According to r2SCAN, Pt7I8Br6 [No. 1] has a magnetization M of 0.0 μ_B/atom.

According to r2SCAN, Mg2TaN3 [No. 12] has a B0 of 200 GPa.